{"formula": "MnFe11B6", "sg": "Fmm2", "case": "u: 6.4, double counting: fixed, bands: pbesol, kelvin: 600", "xc": "PBEsol+DMFT at 600 K with U = 6.4 eV and a fixed double counting", "spectral weight on magnetic ions normalised to the total at the poorer edge of the DMFT energy gap, assigned 0 if there is no gap or a broad band sets it [%]": 0.00}
{"formula": "IrFe₃Ba₂As₄", "sg": "Ibam", "xc": "r²SCAN+DMFT at 600 K with a fixed double counting", "spectral weight on magnetic ions normalised to the total at the poorer edge of the DMFT energy gap, assigned 0 if there is no gap or a broad band sets it [%]": 0.00}
{"formula": "FeTaTi₁₈C₂₀", "sg": "I4/m", "case": "double counting: fixed, bands: pbesol, kelvin: 600", "xc": "PBEsol+DMFT at 600 K with a fixed double counting", "spectral weight on magnetic ions normalised to the total at the poorer edge of the DMFT energy gap, assigned 0 if there is no gap or a broad band sets it [%]": 0.00}
{"formula": "MnRu3Ge6", "sg": "Pcc2", "case": "double counting: fixed, bands: r2scan, kelvin: 600", "xc": "r²SCAN+DMFT at 600 K with a fixed double counting", "spectral weight on magnetic ions normalised to the total at the poorer edge of the DMFT energy gap, assigned 0 if there is no gap or a broad band sets it [%]": 0.00}
{"formula": "Ti₂ZnSe₄", "sg": "Fd3̄m", "case": "double counting: fixed, bands: pbesol, kelvin: 600", "xc": "PBEsol+DMFT at 600 K with a fixed double counting", "spectral weight on magnetic ions normalised to the total at the poorer edge of the DMFT energy gap, assigned 0 if there is no gap or a broad band sets it [%]": 0.00}
{"formula": "Co₄ZrMg", "sg": "F4̄3m", "case": "double counting: fixed, bands: pbesol, kelvin: 600", "xc": "PBEsol+DMFT at 600 K with a fixed double counting", "spectral weight on magnetic ions normalised to the total at the poorer edge of the DMFT energy gap, assigned 0 if there is no gap or a broad band sets it [%]": 0.00}
{"formula": "Mn₂LiN₃", "sg": "R3̄m", "case": "double counting: following, bands: pbesol, kelvin: 600", "xc": "PBEsol+DMFT at 600 K", "spectral weight on magnetic ions normalised to the total at the poorer edge of the DMFT energy gap, assigned 0 if there is no gap or a broad band sets it [%]": 0.00, "average long-lived magnetic moment of the Mn atoms from DMFT [μB]": 1.30}
{"formula": "GaCr₂Ti₂C₃", "sg": "P6₃/mmc", "case": "j: 0.55, double counting: fixed, bands: pbesol, kelvin: 600", "xc": "PBEsol+DMFT at 600 K with J = 0.55 eV and a fixed double counting", "spectral weight on magnetic ions normalised to the total at the poorer edge of the DMFT energy gap, assigned 0 if there is no gap or a broad band sets it [%]": 0.00}
{"formula": "TiV3Ru8SnGe3", "sg": "Pm-3m", "case": "double counting: fixed, bands: r2scan, kelvin: 600", "xc": "r²SCAN+DMFT at 600 K with a fixed double counting", "spectral weight on magnetic ions normalised to the total at the poorer edge of the DMFT energy gap, assigned 0 if there is no gap or a broad band sets it [%]": 0.00}
{"formula": "NbPS", "sg": "Immm", "xc": "r²SCAN+DMFT at 600 K with a fixed double counting", "spectral weight on magnetic ions normalised to the total at the poorer edge of the DMFT energy gap, assigned 0 if there is no gap or a broad band sets it [%]": 0.00}
{"formula": "Mo₃VMgN₆", "sg": "P6̄c2", "case": "double counting: fixed, bands: r2scan, kelvin: 600", "xc": "r²SCAN+DMFT at 600 K with a fixed double counting", "spectral weight on magnetic ions normalised to the total at the poorer edge of the DMFT energy gap, assigned 0 if there is no gap or a broad band sets it [%]": 0.00}
{"formula": "ordered LaMn₂Ge₀.₅Si₀.₅C", "sg": "Amm2", "case": "j: 0.73, double counting: fixed, bands: r2scan, kelvin: 600", "xc": "r²SCAN+DMFT at 600 K with J = 0.73 eV and a fixed double counting", "spectral weight on magnetic ions normalised to the total at the poorer edge of the DMFT energy gap, assigned 0 if there is no gap or a broad band sets it [%]": 0.00}